When BrCl₂GaRb in P1 is calculated with r2SCAN+D3(BJ)-ATM (remark: doubtful: it includes the strain energy of another functional's geometry), the mixing energy relative to RbGaCl₃ and RbGaBr₃ in the C2/m structure is 0.984 meV atom⁻¹.